Within r²SCAN on HSE06 geometries, Ge replacing Zr next to a F interstitial defect (Ge_Zr–F_i) in m-ZrO2 (charge 0, spin 1/2, about C1 symmetry, nucleus: Zr with 7 O at 2.08 to 2.36 Å and 1 F at 2.15 Å, 2.21 Å from the atom with the most spin) (remark: a lower, rearranged state exists; the sign means little, as η is near 1) is found to have an e²qQ/h (⁹¹Zr) of -26.8 MHz.
Al on Hf's site next to Ti on Hf's site in HfZrO4 in Pc (polar orthorhombic phase, Hf and Zr in alternate (001) planes, charge -2, spin 1/2, about C1 symmetry, nucleus: Zr with 7 O at 2.05 to 2.24 Å, 3.39 Å from the atom with the most spin) was studied in PBEsol on HSE06 geometries (remark: not checked against measurements), where its e²qQ/h (⁹¹Zr) equals 15.7 MHz.